The reaction B-N + HCl → B-Cl + H-N of one molecule with one B-N bond in non-crystalline sp² BN (at one 1.46 Å bond picked as typical, with the attacked B bonded to 3 N, and the leaving N to 3 B at angles of 121° and 129° to the bond) was studied in r2SCAN on r2SCAN+rVV10 geometries (remark: the same calculation in r2SCAN+rVV10 missed its lab check on reaction energies; the glass is a bond-switching model; the molecule splits at another bond first), where its reaction energy (from the free gas and the empty glass, negative if favourable) equals 0.41 eV. Be(Nb) in tetragonal niobium trialuminide in I4/mmm (rich limits set by the pure elements or spontaneous vacancies, ignoring other compounds) was studied in optB86b-vdW on r2SCAN geometries (remark: not checked against measurements), where its solution energy (Nb-rich, Be from bulk Be) equals 3.55 eV and its solution energy (Al-rich, Be from bulk Be) equals 1.88 eV. Within HSE06, Cd on Ga's site next to interstitial F in wurtzite GaN in P63mc (charge -1, spin 1/2, about C1 symmetry, nucleus: F with 3 Ga at 1.99 to 2.17 Å, 1 N at 2.24 Å and 1 Cd at 2.37 Å, part of the defect, 2.24 Å from the atom with the most spin) is found to have a net spin on the atom (in its Voronoi cell) of 0.044 electrons, a net s spin on the atom (in its PAW sphere) of 0.001 electrons and a net p spin on the atom (in its PAW sphere) of 0.042 electrons. Co on Ti's site in anatase TiO2 in I41/amd (charge -2, spin 3/2, about C2 symmetry, nucleus: Ti with 6 O at 1.83 to 2.00 Å, 3.76 Å from the atom with the most spin, mean of 2 alike) was studied in r2SCAN on HSE06 geometries (remark: not checked against measurements), where its quadrupole coupling eQVzz/h of ⁴⁷Ti equals -23.0 MHz. Within r2SCAN on HSE06 geometries, the V(N)-S(N) associate in wurtzite aluminum nitride (charge -1, spin 1/2, about C1 symmetry, nucleus: Al with 4 N at 1.86 to 1.90 Å, 6.07 Å from the atom with the most spin) is found to have a quadrupole coupling eQVzz/h of ²⁷Al of -4.13 MHz and a net spin on the atom (in its Voronoi cell) of 0.009 electrons. Ta on Ga's site in zinc-blende GaAs in F-43m (charge 0, spin 1, about Td symmetry, nucleus: Ta with 4 As at 2.52 Å, part of the defect and with the most spin) was studied in HSE06 (remark: transition-metal guests' couplings missed their lab check; much of the isotropic part may be the PAW potential's error; the PAW potential made test molecules' isotropic parts too large; the orbital term is left out, and may be large; the isotropic part lacks core polarization; in a test radical the isotropic part was over 25% off the all-electron value), where its principal ¹⁸¹Ta hyperfine value (smallest in size) equals -132 MHz, its principal ¹⁸¹Ta hyperfine value (middle in size) equals -132 MHz and its principal ¹⁸¹Ta hyperfine value (largest in size) equals -132 MHz. A Ga atom (with a share of the trapped electrons; neighbours O at 1.84, 1.87 and 1.90 Å; nearest metal Zn at 2.45 Å; 2.87 Å from the defect) at an O vacancy holding one H (charge -1; as H on metal; the missing O was bonded to 2 In and 2 Zn; nearest metals In at 2.2 Å, In at 2.3 Å, Zn at 2.4 Å, Ga at 2.9 Å and Zn at 3.0 Å) in amorphous In-Ga-Zn oxide (In:Ga:Zn = 2:1:3) was studied in HSE06 ΔSCF on r2SCAN geometries (remark: not checked against measurements; a learned potential made the glass; it may ionize in a larger cell; metals trap two of the electrons, and in HSE06 such forms are almost never as stable as charge +1; without the cell's charged background, about 0.2 eV higher per unit of positive charge), where its core-level Ga 2p binding-energy shift (relative to its element's mean in the defect-free film) equals -1.02 eV. A freestanding nanowire (growth direction [110], diameter 0.99 nm) of cubic cobalt in Fm3̄m (18 atoms per repeat) was studied in r2SCAN on rescaled PBEsol geometries (remark: a lower magnetic state may have been missed), where its density of states at the Fermi level equals 0.788 states/(eV atom). Sn on In's site next to a vacancy of In in bixbyite In2O3 in Ia-3 (on the In site with 6 O neighbours at a mean 2.18 Å and the In site with 6 O neighbours at a mean 2.19 Å, net spin 2 μB at charge +2 and 1 μB at charge +1) was studied in HISS (remark: such values missed their lab check), where its vertical emission energy if radiative (electron capture at charge +2) equals 1.16 eV. Within r2SCAN + Landauer transport, N at the Σ19 (331)[1-10] symmetric tilt grain boundary in fcc Cu (interstitial, 3.59 solute atoms per nm²) (remark: this method missed its lab check on pure metals' clean boundaries; may not be converged) is found to have a specific resistance added to the clean boundary's of 0.277 fΩ m², a specific resistance of 0.532 fΩ m², a mean electron reflection probability of 38.1 % and a Landauer conductance per area of 0.7167 ×10¹⁵ S/m². Within rev-vdW-DF2, interstitial P in the subsurface of Co/Si-terminated CoSi₂(110) (1.2 P atoms/nm², most stable site 2.15 to 4.3 Å deep) (remark: this method missed its lab check on pure metals) is found to have an absorption energy (P taken from gaseous PH3 minus 3/2 H2, negative if exothermic) of 2.22 eV and an energy relative to P on the surface of 3.21 eV. Within r2SCAN, the Hᵢ-Hᵢ associate in ordered Hf₀.₅Zr₀.₅O₂ in Pc (polar orthorhombic phase, Hf and Zr in alternate (001) planes, charge -2, C1 symmetry, local vibrational mode: the 2nd highest of 6) is found to have a share of the mode's kinetic energy (on the defect's H with the longer distance to its nearest Zr) of 0.97.